Computed values

PBEsol gives trigonal lithium iridium telluride (LiIrTe2) (P-3m1) (remark: without LO-TO splitting) a highest optical phonon frequency at Γ of 306 cm^-1.